Calculated properties

Calculations on an In atom (bonded to 6 O at 2.09 to 2.31 Å) in a-InGaZnO4 cooled at a rate of 3 × 10¹² K/s (no defects, quench #2) with r²SCAN with semicore states (remark: such values missed their lab check, which had only other elements; a learned potential made the glass) yield a quadrupole coupling C_Q of ¹¹⁵In of -191 MHz.
Calculations on an In atom (bonded to 6 O at 2.09 to 2.60 Å) in amorphous In2O3 (defect-free, quenched sample 4) with HSE06 on r²SCAN geometries (remark: such values missed their lab check, which had only other elements; a learned potential made the glass) yield a quadrupole coupling C_Q of ¹¹⁵In of 171 MHz.
With LAK on r²SCAN geometries, we obtain for an In atom (bonded to 6 O at 2.11 to 2.40 Å) in amorphous In-Zn oxide (In:Zn = 1:1) (defect-free, quenched sample 1) (remark: such values missed their lab check, which had only other elements; a learned potential made the glass) a quadrupole coupling C_Q of ¹¹⁵In of 177 MHz.
Calculations on an In atom (bonded to 5 O; 3.95 Å from the defect) at an O vacancy holding one H (charge +1; as H on metal; the missing O was bonded to 2 In, 1 Ga and 1 Zn; nearest metals In at 2.1 Å, Zn at 2.2 Å, In at 2.2 Å, Ga at 2.4 Å and In at 3.6 Å) in a-In–Ga–Zn–O with cation ratio In:Ga:Zn = 10:1:1 with HSE06 on r²SCAN geometries (remark: such values missed their lab check, which had only other elements; a learned potential made the glass) yield a quadrupole coupling C_Q of ¹¹⁵In of 206 MHz.
Calculations on an In atom (bonded to 6 O; 3.67 Å from the defect) at an O vacancy holding one H (charge +1; as H on metal; the missing O was bonded to 1 In, 1 Ga and 1 Zn; nearest metals Ga at 1.7 Å, Zn at 2.1 Å, In at 2.1 Å, In at 3.6 Å and In at 3.8 Å) in a-In–Ga–Zn–O with cation ratio In:Ga:Zn = 2:1:1 with HSE06 on r²SCAN geometries (remark: such values missed their lab check, which had only other elements; a learned potential made the glass) yield a quadrupole coupling C_Q of ¹¹⁵In of -117 MHz.
With LAK on r²SCAN geometries, we obtain for an In atom (bonded to 6 O at 2.01 to 2.39 Å) in a-In–Ga–Zn–O with cation ratio In:Ga:Zn = 1:4:1 (no defects, quench #1) (remark: such values missed their lab check, which had only other elements; a learned potential made the glass) a quadrupole coupling C_Q of ¹¹⁵In of -325 MHz.
With LAK on r²SCAN geometries, we obtain for an In atom (with a share of the trapped electrons; neighbours O at 2.05, 2.09, 2.15 and 2.23 Å; nearest metal In at 2.91 Å; 2.16 Å from the defect) at an O vacancy holding one H (charge -1; as H on metal; the missing O was bonded to 3 In and 1 Ga; nearest metals In at 1.7 Å, Ga at 2.2 Å, In at 2.2 Å, Ga at 2.5 Å and Ga at 3.5 Å) in amorphous indium gallium oxide with an atomic In:Ga ratio of 2:1 (remark: such values missed their lab check, which had only other elements; a learned potential made the glass; metals trap two of the electrons, and in HSE06 such forms are almost never as stable as charge +1; the sign means little, as η is near 1) a quadrupole coupling C_Q of ¹¹⁵In of 137 MHz and a field-gradient asymmetry η of 0.90.
With r2SCAN meta-GGA, we obtain for an In atom (bonded to 5 O at 2.04 to 2.33 Å) in a-In–Ga–Zn–O with cation ratio In:Ga:Zn = 3:1:2 (no defects, quench #3) (remark: such values missed their lab check, which had only other elements; a learned potential made the glass) a quadrupole coupling C_Q of ¹¹⁵In of -294 MHz and a field-gradient asymmetry η of 0.73.
Calculations on an In atom (bonded to 5 O; 3.43 Å from the defect) at an O vacancy holding one H (charge -1; as H on metal; the missing O was bonded to 2 In and 1 Zn; nearest metals In at 1.7 Å, In at 2.1 Å, Zn at 2.1 Å, In at 3.4 Å and In at 3.5 Å) in amorphous In-Ga-Zn oxide (In:Ga:Zn = 4:2:3) with r2SCAN meta-GGA (remark: such values missed their lab check, which had only other elements; a learned potential made the glass; metals trap two of the electrons, and in HSE06 such forms are almost never as stable as charge +1) yield a quadrupole coupling C_Q of ¹¹⁵In of 180 MHz and a field-gradient asymmetry η of 0.81.